Computed values

Compound	System	Theory	Remark	Result
amorphous ternary oxide containing indium and gallium in a mole ratio of 1 to 2	Ga atom (bonded to 4 O at 1.83 to 1.92 Å), no defects, quench #4	HSE06 on r²SCAN geometries	such values missed their lab check; a learned potential made the glass	nuclear quadrupole coupling constant C_Q of ⁷¹Ga -18.6 MHz
amorphous ternary oxide containing gallium and zinc in a mole ratio of 2 to 1	Ga atom (bonded to 5 O at 1.85 to 1.98 Å), no defects, quench #5	r²SCAN	such values missed their lab check; a learned potential made the glass	nuclear quadrupole coupling constant C_Q of ⁷¹Ga 28.4 MHz; electric field gradient asymmetry parameter 0.37
amorphous ternary oxide containing indium and gallium in a mole ratio of 1 to 5	Ga atom (bonded to 4 O; 2.68 Å from the defect) at interstitial H (charge -1; as H on metal; nearest metals Ga at 1.5 Å, Ga at 2.7 Å, Ga at 2.9 Å, In at 3.2 Å and Ga at 3.3 Å)	r²SCAN	such values missed their lab check; a learned potential made the glass; usually not the lowest form at this charge; includes a lasting rearrangement of the glass	nuclear quadrupole coupling constant C_Q of ⁷¹Ga -21.5 MHz; electric field gradient asymmetry parameter 0.45
amorphous ternary oxide containing gallium and zinc in a mole ratio of 5 to 1	Ga atom (bonded to 4 O; 3.85 Å from the defect) at an O vacancy with one H 2.0 Å away (charge -1; as H on metal; the missing O was bonded to 3 Ga; the metals nearest to the vacant site are Ga at 1.2 Å, Ga at 1.5 Å, Ga at 2.9 Å, Ga at 3.3 Å and Ga at 3.5 Å)	LAK on r²SCAN geometries	such values missed their lab check; a learned potential made the glass; metals trap two of the electrons; includes a lasting rearrangement of the glass	nuclear quadrupole coupling constant C_Q of ⁷¹Ga -12.6 MHz
non-crystalline In–Ga–Zn oxide with [In]:[Ga]:[Zn] = 1:4:1	Ga atom (bonded to 6 O at 1.88 to 2.04 Å), no defects, quench #3	r²SCAN	such values missed their lab check; a learned potential made the glass; the sign means little, as η is near 1	nuclear quadrupole coupling constant C_Q of ⁷¹Ga 10.9 MHz; electric field gradient asymmetry parameter 0.96
amorphous In-Ga-Zn oxide (In:Ga:Zn = 1:2:1)	Ga atom (with a share of the trapped electrons; neighbours O at 1.91, 1.92 and 1.93 Å; nearest metal Ga at 2.57 Å; 1.44 Å from the defect) at an O vacancy (charge 0; the missing O was bonded to 1 In and 2 Ga; nearest metals Ga at 1.4 Å, Ga at 1.5 Å, In at 3.3 Å, In at 3.4 Å and Ga at 3.5 Å)	HSE06 on r²SCAN geometries	such values missed their lab check; a learned potential made the glass; includes a lasting rearrangement of the glass	nuclear quadrupole coupling constant C_Q of ⁷¹Ga 25.6 MHz; electric field gradient asymmetry parameter 0.81